First-principles data

α-cristobalite SiO2(101) with 4.9 single silanols per nm², reaction O-SiMe3* + ZnEt2 → O-ZnEt* + SiMe3Et (inhibitor's displacement; following O-H* + SiMe3(NMe2) → O-SiMe3* + HNMe2; the grafted Si is bonded to one O of the surface), 1.63 nm² cell / rev-vdW-DF2//r²SCAN+rVV10 (remark: not checked against measurements) / activation barrier relative to the adsorbed state: 2.02 eV / TS energy vs. separated reactants: 1.44 eV / activation energy of the reverse reaction starting from the adsorbed products: 1.75 eV / E_a,overall incl. desorption (largest energy increase from any state to a later one): 2.02 eV
gas-phase reaction GeF4 + NH3 → GeF3(NH2) + HF / PBE0-D3(BJ) / modulus of the imaginary harmonic frequency of the transition structure: 761 cm-1 / internuclear distance of the partially broken N-H bond in the activated complex: 1.281 Å / internuclear distance of the partially broken Ge-F bond in the activated complex: 2.118 Å / transition-state F-H bond length (bond being formed): 1.144 Å / transition-state Ge-N bond length (bond being formed): 1.891 Å
gas-phase dissociative ionization e⁻ + GeMe3(OCH2CF3) → GeMe2(OCH2CF3) + CH3⁺ + 2 e⁻ / B2GP-PLYP-D3(BJ)//ωB97X-D3(BJ) (remark: not checked against measurements) / thermodynamic energy threshold E_thr at 0 K: 13.17 eV
diamond-cubic Ge (space group Fd-3m), interstitial F, at the measured lattice, charge +1, C2 symmetry / HSE / average distance between the defect F and its 2 neighbouring Ge atoms in a supercell of 64 lattice sites sampled at a single k-point: 1.895 Å
gaseous IrO2Br2, name: dibromodioxoiridium / B2GP-PLYP-D3(BJ)//ωB97X-D3(BJ) (remark: not checked against measurements; the double hybrid and the other functionals disagree; spin-contaminated) / vertical ionization energy: 8.69 eV
RuSi (space group Pm-3m), cleavage fracture on (111) planes, cleavage between adjacent Ru and Si planes spaced 0.84 Å apart / r²SCAN / decohesion stress at 0.15 Å opening without atomic relaxation: 18.8 GPa / decohesion stress at 0.3 Å opening without atomic relaxation: 28.3 GPa / decohesion stress at 0.45 Å opening without atomic relaxation: 31.8 GPa / decohesion stress at 0.6 Å opening without atomic relaxation: 30.5 GPa / decohesion stress at 0.8 Å opening without atomic relaxation: 26.9 GPa / decohesion stress at 1.05 Å opening without atomic relaxation: 22.9 GPa
reaction in water from reactants Si(NH2)3(NHCH3) and H3PO4 to products CH3(NH2) and Si(NH2)3(OP(O)(OH)2), 1 M in pure H2O, no dissociation, no explicit solvent waters / ωB97M-V/SMD//B3LYP-D4 (remark: checked against only a few measurements) / free-energy change ΔG from reactants to products at 25 °C: -91.6 kJ mol⁻¹ / reaction electronic energy: -108.1 kJ mol⁻¹
free-standing HfO2 slab (parent phase: polar orthorhombic Pca21, orientation: (010), cation layers: 8), P ∥ c, 2 × (O → 2 F) per face, 26 Å² cell / one-shot HSE06 on r²SCAN+rVV10 orbitals and geometries (remark: this method missed its lab check; the k-mesh can miss a band edge) / mean bulk-based ionization potential (IP) of the top and bottom surfaces: 8.50 eV
CoCp(CO)2 adsorbed on bare bixbyite Y2O3(111), coverage 0.52 per nm², intact / rev-vdW-DF2//r²SCAN+rVV10 (remark: not checked against measurements) / E_ads (negative for stable adsorption): -1.66 eV
SiC (space group P63mc), As substituting for Si at the 30° Si-core basal Shockley partial, 4H polytype, Burgers vector 1/3⟨1-100⟩, line along ⟨11-20⟩, glide plane (0001), core structure: glide set, with its core atoms paired along the line, one defect per 12.3 Å of line / r²SCAN (remark: this method missed its lab check in Si) / defect–dislocation interaction energy, attraction counted as positive, Fermi energy 0.44 eV above the valence band edge: 0.81 eV / defect–dislocation interaction energy, attraction counted as positive, Fermi energy 2.44 eV above the valence band edge: 0.81 eV
Ti substituting for Al at the Σ5 (310)[001] symmetric tilt grain boundary in CsCl-type RuAl, substituting for Al 0.9 Å from the boundary plane, one solute atom per 0.84 nm² / r²SCAN (remark: not checked against measurements) / segregation energy from substitutional solution in the RuAl bulk (negative when the solute is bound): 0.66 eV
the reaction cyclo[CH2CH2CH2CHCH]* → cyclo[CH2CH2CHCHCH]* + H* on Si-terminated TaSi2(10-12) / harmonic transition-state theory on r²SCAN+rVV10//rev-vdW-DF2 (remark: the same calculation in rev-vdW-DF2 missed its lab check on barriers) / log10(k_f/s⁻¹) at 200 °C: 7.0 / log10(k_f/s⁻¹) at 300 °C: 8.1 / log10(k_f/s⁻¹) at 400 °C: 8.8 / log10 of the reverse reaction rate per site in s⁻¹ at unit coverages and 300 °C: 6.7 / log10 γ at 300 °C, γ = reaction probability per gas-surface collision: -0.1
the reaction CH3N(CH3)CH2C(CH3)O* → CH3CCH2N(CH3)CH3* + O* on Al/Ni-terminated NiAl(110) / RPBE//rev-vdW-DF2 (remark: not checked against measurements) / reaction energy with each species adsorbed separately: -0.17 eV
gas-phase ion-pair formation e⁻ + Al(acac)2 → Al(acac)⁺ + acac⁻ + e⁻, acac: acetylacetonato / B2GP-PLYP-D3(BJ)//ωB97X-D3(BJ) (remark: not checked against measurements) / thermodynamic energy threshold E_thr at 0 K: 8.68 eV
Si–H bond cleavage by H2O in the Si(GeH3)2(SiH3)–H cluster model of SiGe in aqueous solution, associative pathway in pure water, 3 extra explicit H2O / PBE0-D3(BJ)/SMD//B3LYP-D4 (remark: this method missed its lab check; in ωB97M-V/SMD it lies below a neighboring minimum, so is no barrier from that side) / first transition-state Gibbs energy referenced to infinitely separated reactants (silicon–oxygen bond formation and 2 hydrogen transfers, 25 °C): 107.4 kJ mol⁻¹
melt-quenched amorphous InGaZnO4 (quench rate 3 K/ps), O atom (bonded to 1 In, 2 Ga and 1 Zn; 2.87 Å from the defect) at an O vacancy holding one H (charge +1; as H on metal; the missing O was bonded to 2 In and 1 Ga; nearest metals Ga at 1.8 Å, In at 2.0 Å, In at 2.4 Å, Zn at 3.2 Å and Zn at 3.3 Å) / r²SCAN (remark: such values missed their lab check; a learned potential made the glass) / C_Q(¹⁷O): -0.92 MHz / EFG asymmetry parameter η: 0.61